Calculated properties

crystal & space group & system & theory & remark & result \\
\hline
AgCrSeTe & R3m & (0001) in-plane biaxial strain of +3%, no out-of-plane cell relaxation & PBEsol & - & mean distance to the closest neighbouring atom 2.486 Å; minimum distance from Te to its nearest neighbors 2.681 Å; longest Te bond length in the first coordination shell 2.837 Å \\
In2Ga3N5 & R3m & +2% biaxial strain in the (0001) plane, other dimensions held & PBEsol & - & mean distance to the closest neighbouring atom 2.009 Å; minimum distance from In to its nearest neighbors 2.119 Å; longest In bond length in the first coordination shell 2.187 Å \\
NbTiN2 & P4/mmm & on the lattice of HfTiN2 & PBEsol & - & mean distance to the closest neighbouring atom 2.183 Å; average distance from the Nb site to its 6 nearest neighbors 2.188 Å \\
Co$_2$NiSe$_4$ & Fd-3m & (001) in-plane biaxial strain of -3%, no out-of-plane cell relaxation & PBEsol & - & mean distance to the closest neighbouring atom 2.230 Å; minimum distance from Ni to its nearest neighbors 2.202 Å; longest Ni bond length in the first coordination shell 2.202 Å \\
InTe & - & two-dimensional crystal, lattice parameters set to InSe values & PBE & - & mean distance to the closest neighbouring atom 2.811 Å; out-of-plane distance between the outermost atoms 5.891 Å; average distance from the Te site to its 3 nearest neighbors 2.819 Å \\
BiCl$_6$Rb$_3$ & Fm-3m & lattice parameters set to Cs$_3$BiCl$_6$ values & r2SCAN & - & mean distance to the closest neighbouring atom 3.070 Å; d$_{avg}$ (Rb site to first-shell neighbours) 4.001 Å \\
Co$_2$Ge$_4$NiZr & Pm & lattice parameters set to ZrPt$_2$NiGe$_4$ values & PBEsol & - & mean distance to the closest neighbouring atom 2.453 Å; average distance from the Co site to its 10 nearest neighbors 2.732 Å \\
stannite-type Cu$_2$S$_4$SnZn & - & (001) in-plane biaxial strain of +1.6%, no out-of-plane cell relaxation & PBE & - & mean distance to the closest neighbouring atom 2.372 Å; minimum distance from Zn to its nearest neighbors 2.403 Å; longest Zn bond length in the first coordination shell 2.403 Å \\
MnNbP & Pnma & uniaxial ε_[010] = -3%, ε$_⊥$ = 0 & PBE & - & mean distance to the closest neighbouring atom 2.362 Å; minimum distance from Mn to its nearest neighbors 2.264 Å; longest Mn bond length in the first coordination shell 2.918 Å \\
ClCsO$_3$ & Pnma & (001) in-plane biaxial strain of +3.6%, no out-of-plane cell relaxation & r2SCAN & - & mean distance to the closest neighbouring atom 1.828 Å; minimum distance from Cs to its nearest neighbors 3.180 Å; longest Cs bond length in the first coordination shell 3.445 Å \\
Pb2ZnI6 & P3m1 & on the lattice of Pb2CdI6 & rev-vdW-DF2 & - & mean distance to the closest neighbouring atom 3.153 Å; average distance from the Zn site to its 6 nearest neighbors 2.983 Å \\
BiSbSeTe$_2$ & - & two-dimensional crystal, both in-plane lattice constants changed by +1.5% & PBEsol & - & mean distance to the closest neighbouring atom 3.010 Å; out-of-plane distance between the outermost atoms 7.002 Å; minimum distance from Te to its nearest neighbors 2.988 Å; longest Te bond length in the first coordination shell 3.033 Å \\
Ti2CO2 & I-4m2 & on the lattice of Ge2CO2 & PBE+D3(BJ) & - & mean distance to the closest neighbouring atom 1.855 Å; average distance from the Ti site to its 4 nearest neighbors 1.914 Å \\
ordered Mo$_{0.5}$W$_{0.5}$O$_3$ & P4mm & (110) in-plane biaxial strain of +2.4%, no out-of-plane cell relaxation & PBEsol & doubtful: the cells may differ in a second way, such as a distortion that only some of them made, so their differences needn't come from the stated change & mean distance to the closest neighbouring atom 1.816 Å; longest Mo bond length in the first coordination shell 1.961 Å \\
NaCl-type SeSn & - & (001) in-plane biaxial strain of +1.5%, no out-of-plane cell relaxation & rev-vdW-DF2 & - & mean distance to the closest neighbouring atom 3.013 Å; minimum distance from Sn to its nearest neighbors 3.013 Å; longest Sn bond length in the first coordination shell 3.058 Å \\
Ge2Si & Imma & +2.25% shear strain between [001] and [100] & r2SCAN & - & mean distance to the closest neighbouring atom 2.402 Å; minimum distance from Ge to its nearest neighbors 2.410 Å; longest Ge bond length in the first coordination shell 2.457 Å \\